Relaxed structures from a DFT study of the aqueous cleavage of the Si-Si bond of Si(OH)3-Si(GeH3)3 (a cluster model of SiGe) by HF2⁻; 3 further explicit waters

They can include metastable forms and fragments. Learned potentials proposed many of the starting structures.

The reactants' complex (2 F, 3 Ge, 19 H, 6 O and 2 Si atoms, charge -1, singlet), relaxed in B3LYP-D4 in a continuum of water:
32
pbc="F F F"
O -2.506 -0.549 -1.006
Si -0.875 -0.424 -1.104
O -0.466 -1.566 -2.205
O -0.534 1.108 -1.621
Si 0.137 -0.828 0.97
Ge 2.449 -0.221 1.041
Ge -0.955 0.406 2.705
Ge -0.052 -3.157 1.478
F 2.027 -2.151 -2.639
F 3.212 -0.27 -3.16
O 1.975 1.828 -2.111
O -3.799 1.402 0.342
O -1.736 3.133 -0.182
H -3.007 0.141 -0.493
H 0.492 -1.791 -2.354
H 0.42 1.364 -1.794
H 2.628 1.304 0.868
H 3.273 -0.926 -0.054
H 3.051 -0.606 2.411
H -2.459 0.065 2.789
H -0.823 1.929 2.484
H -0.323 0.076 4.075
H 0.725 -4.01 0.452
H -1.529 -3.61 1.448
H 0.51 -3.475 2.881
H 2.636 -1.203 -2.903
H 2.469 1.06 -2.491
H 2.411 2.014 -1.265
H -3.11 2.106 0.23
H -3.773 1.178 1.285
H -1.221 3.215 0.636
H -1.249 2.458 -0.714

The products' complex (2 F, 3 Ge, 19 H, 6 O and 2 Si atoms, charge -1, singlet), relaxed in B3LYP-D4 in a continuum of water:
32
pbc="F F F"
O -1.942 -0.783 2.669
Si -1.174 0.655 2.659
O 0.425 0.487 2.819
O -1.623 1.571 1.407
Si 0.706 -1.07 -0.818
Ge -0.908 -2.816 -0.591
Ge 2.699 -1.611 0.381
Ge 1.183 -0.694 -3.128
F -1.754 1.331 4.008
F -0.067 3.131 0.283
O -0.956 2.409 -2.132
O -2.924 0.716 -0.9
O 1.997 2.087 1.416
H -1.672 -1.471 2.04
H 1.057 1.067 2.298
H -0.977 2.24 0.961
H -2.222 -2.457 -1.319
H -1.25 -3.056 0.9
H -0.383 -4.146 -1.166
H 3.676 -0.414 0.383
H 2.391 -1.981 1.846
H 3.416 -2.809 -0.276
H 1.889 -1.927 -3.732
H 2.111 0.526 -3.313
H -0.111 -0.444 -3.93
H -2.509 0.925 -0.032
H 1.274 2.533 0.887
H -0.572 2.712 -1.274
H -2.775 -0.233 -1.027
H -1.651 1.778 -1.852
H 2.52 1.581 0.775
H 0.128 0.166 -0.242

An intermediate (2 F, 3 Ge, 19 H, 6 O and 2 Si atoms, charge -1, singlet), relaxed in B3LYP-D4 in a continuum of water:
32
pbc="F F F"
O -0.623 1.638 1.997
Si 0.47 1.272 0.753
O 1.47 2.483 0.136
O -0.768 1.748 -0.453
Si 0.672 -0.952 0.003
Ge -0.02 -1.415 -2.238
Ge 2.924 -1.72 0.23
Ge -0.667 -2.375 1.388
F 1.69 0.902 1.98
F -0.439 2.25 -2.729
O 2.293 2.068 -2.542
O -3.104 0.342 -0.4
O -3.07 0.445 2.329
H -0.57 2.009 -1.659
H 2.299 2.556 0.631
H -1.62 1.24 -0.414
H -1.485 -0.999 -2.5
H 0.074 -2.934 -2.521
H 0.861 -0.707 -3.291
H 3.154 -3.066 -0.499
H 3.31 -1.933 1.711
H 3.928 -0.705 -0.364
H -2.157 -2.328 0.981
H -0.581 -1.961 2.875
H -0.218 -3.853 1.296
H -0.223 1.518 2.872
H 1.364 2.102 -2.85
H 2.175 2.209 -1.579
H -3.206 0.272 0.581
H -2.859 -0.549 -0.693
H -2.18 0.87 2.254
H -2.895 -0.428 2.713

An intermediate (2 F, 3 Ge, 19 H, 6 O and 2 Si atoms, charge -1, singlet), relaxed in B3LYP-D4 in a continuum of water:
32
pbc="F F F"
O -0.32 2.186 -1.208
Si 1.24 2.62 -1.109
O 2.245 1.372 -0.836
O 1.533 3.801 -0.041
Si -1.344 -0.73 -0.001
Ge 0.111 -2.475 0.804
Ge -1.76 -1.594 -2.211
Ge -3.37 -1.539 1.027
F 1.602 3.269 -2.54
F 0.092 3.648 2.18
O 0.016 1.287 2.38
O 2.05 -0.904 -2.154
O 2.475 0.459 1.778
H 1.208 -0.97 -2.637
H 2.154 0.529 -1.373
H 1.015 3.817 0.8
H -0.349 -3.945 0.569
H 0.361 -2.371 2.335
H 1.545 -2.423 0.19
H -0.576 -1.345 -3.195
H -2.044 -3.121 -2.329
H -2.972 -0.902 -2.897
H -3.716 -3.04 0.8
H -3.358 -1.363 2.573
H -4.63 -0.763 0.548
H 0.039 2.584 2.28
H 2.481 0.749 0.837
H -0.504 0.909 1.628
H 0.948 0.949 2.222
H 1.96 -1.556 -1.436
H 2.503 -0.51 1.742
H -0.634 1.37 -0.725
